Computed values

formula; system; method; remark; result
(101)-oriented α-cristobalite SiO2 with a single-silanol surface concentration of 4.9 × 10¹⁴ cm⁻²; "Hf atom (in C6H19BHfN3O2; bonded to 3 N and O, and to O of the surface) of the adsorbed product of the step B-O-H* + Hf(NMe2)4 → B-O-Hf(NMe2)3* + HNMe2 (earlier: BCl3 binds at O-H and loses Cl as HCl, then H2O replaces the grafted group's Cl with OH, releasing HCl (twice)), coverage 0.61 × 10¹⁴ cm⁻²"; HSE06 ΔSCF on r2SCAN+rVV10 geometries; "not checked against measurements; the product may have lower forms; less sure for a transition metal in a compound"; core-level Hf 4f7/2 binding-energy shift (relative to Hf bonded to 4 N in gaseous Hf(NMe2)4) 0.68 eV
hydroxylated m-HfO2(-111) with terminal and bridging OH coverages of 2.3 and 2.3 nm⁻²; "Hf atom (in C9H21HfO3; bonded to 3 O, and to 2 O of the surface) of the adsorbed product of the step O-H* + Hf(OiPr)4 → O-Hf(OiPr)3* + iPrOH, coverage 0.76 × 10¹⁴ cm⁻²"; r2SCAN ΔSCF on r2SCAN+rVV10 geometries; "its lab check passed, but had no case like this; the product may have lower forms; less sure for a transition metal in a compound"; "core-level Hf 4f7/2 binding-energy shift (relative to the substrate's own line) -0.08 eV; initial-state part of the Hf 4f7/2 shift (relative to the substrate's own line) -0.35 eV; final-state (screening) part of the Hf 4f7/2 shift (relative to the substrate's own line) 0.27 eV"
bare (10-10) facet of hexagonal wurtzite ZnO; "Hf atom (in Cl2Hf; bonded to 2 Cl, and to 4 O of the surface) of the adsorbed product of the step HfCl3* → HfCl2* + Cl* (earlier: HfCl4 dissociates at its bond to Cl), coverage 0.75 × 10¹⁴ cm⁻²"; PBEsol ΔSCF on r2SCAN+rVV10 geometries; "not checked against measurements; the product may have lower forms; less sure for a transition metal in a compound"; core-level Hf 4f7/2 binding-energy shift (relative to Hf bonded to 4 Cl in gaseous HfCl4) -2.37 eV
Si(100)-2×1 surface saturated with H–Si–Si–OH dimers, all oriented the same way within a row; Hf atom (bonded to 4 O, and to O of the surface) of intact adsorbed Hf(OMe)4, coverage 0.85 × 10¹⁴ cm⁻²; r2SCAN ΔSCF on r2SCAN+rVV10 geometries; "not checked against measurements; less sure for a transition metal in a compound"; "core-level Hf 4f7/2 binding-energy shift (relative to Hf bonded to 4 O in gaseous Hf(OMe)4) -0.55 eV; initial-state part of the Hf 4f7/2 shift (relative to Hf bonded to 4 O in gaseous Hf(OMe)4) 0.63 eV; final-state (screening) part of the Hf 4f7/2 shift (relative to Hf bonded to 4 O in gaseous Hf(OMe)4) -1.18 eV"
bare hexagonal La2O3(0001); "Hf atom (in Cl3Hf; bonded to 3 Cl, and to 2 O of the surface) of the adsorbed product of the step HfCl4 → HfCl3* + Cl*, coverage 0.83 per nm²"; PBEsol ΔSCF on r2SCAN+rVV10 geometries; "not checked against measurements; the product may have lower forms; a little less sure, as it converged slowly; less sure for a transition metal in a compound"; core-level Hf 4f7/2 binding-energy shift (relative to Hf bonded to 4 Cl in gaseous HfCl4) -3.43 eV